Calculated properties

Calculations on the reaction O-H* + La(iPrCp)3 → O-La(iPrCp)2* + iPrCpH (first ligand exchange) on α-cristobalite SiO2(101) at a hydroxyl coverage of 4.9 nm⁻² (one OH per silanol Si) (lateral cell size 1.63 nm²) with HSE06-D3(BJ)//r2SCAN+rVV10 (remark: r2SCAN+rVV10 missed its lab check on barriers; the path ends above the lowest product, and the step's own rise may be far lower) yield an overall E_a (max. rise from any state to a later state, incl. desorption) of 1.28 eV.
Calculations on cubic zinc-blende ZnO with Y substituted on 8.33% of the cation sites and 4.17% of the cation sites left vacant for charge compensation (zero pressure, one Zn42Y4O48 SQS) with DFT-r2SCAN (remark: not checked against measurements) yield a cell length a of 4.561 Å.
Calculations on a Zn atom (bonded to 5 O; 3.65 Å from the defect) at an O vacancy (charge +2; the missing O was bonded to 2 Ga and 1 Zn; nearest metals Ga at 2.0 Å, Ga at 2.3 Å, Zn at 2.5 Å, Ga at 3.1 Å and Ga at 3.4 Å) in amorphous Ga-Zn oxide (Ga:Zn = 2:1) with DFT-r2SCAN (remark: not checked against measurements; a learned potential made the glass; includes a lasting rearrangement of the glass; without the cell's charged background, about 0.2 eV higher per unit of positive charge; with the core hole its sign may differ) yield a Zn 1s XPS binding energy shift (initial-state approximation) referenced to the mean of all Zn sites in the defect-free film of 0.41 eV and an initial-state contribution to the Zn 1s binding energy shift, referenced to the same atom with no defect present of 0.14 eV.
With rev-vdW-DF2, we obtain for the reaction TiCpCl3(g) + Si3H8(g) → TiSi2(s) + CpH(g) + SiCl2(g) + 3 H2(g) + HCl(g) (remark: this method missed its lab check, putting depositions too far uphill) a ΔE_el for the reaction of 2.42 eV, a Gibbs free energy of reaction at 200 °C and 1 bar partial pressure of each gas of 0.06 eV, a Gibbs free energy of reaction at 300 °C and 1 bar partial pressure of each gas of -0.39 eV and a Gibbs free energy of reaction at 400 °C and 1 bar partial pressure of each gas of -0.83 eV.
With DFT-r2SCAN, we obtain for C on O's site in a stack of amorphous HfO2 between TiN(001) electrodes (2.3 Å from the electrode's outer plane at interface 1, at a site bonded to 2 Hf + 1 Ti, 8.6×10¹³ per cm²) (remark: one site in one model; includes another atom's leaving its site; includes a wider rearrangement of the stack; not checked against measurements) a formation energy E_form at the metal electrode's Fermi level (chemical potentials from graphite and the O2 molecule) of 4.68 eV.
Calculations on a C atom (in C9H17N2Zr; bonded to 3 H and N; 1.7 Å above the adsorbate-free surface's top heavy atom; one of 3 alike) of the adsorbed product of the step ZrCp(NMe2)3 → Zr(C5H5)(NMe2)2* + NMe2* on bare monoclinic HfO2(-111) (coverage 0.76 per nm²) with HSE06 ΔSCF on r2SCAN+rVV10 geometries (remark: not checked against measurements; the product may have lower forms) yield a shift in C 1s binding energy from that of C bonded to 3 H and N in tris(dimethylamido)cyclopentadienylzirconium vapour of -0.07 eV.
Calculations on the band of the Ru-O stretch of O bonded to Mo and Ru (one mode per cell) at the reacting site after the step MoO2Cl* → MoO2* + Cl* (earlier: MoO2Cl2 dissociates at its bond to Cl) on bare Ru(0001) surface (A_cell = 1.0 nm²) with rev-vdW-DF2 (remark: the product may have lower forms) yield a mean bond length ⟨r⟩ of the stretching bonds of 2.076 Å.
Calculations on an added Si atom in a-Cu50Zr50 (inserted into the largest voids, then relaxed, average over sites) with DFT-r2SCAN (remark: a learned potential made the glass) yield a Bader effective charge of Si at its stable site, positive for electron loss of -1.43 e, a V_B(Si), relaxed site of 20.4 Å³, a local moment on the Si atom at its resting site of 0 μ_B and a minimum interatomic distance to Si at its resting site of 2.42 Å.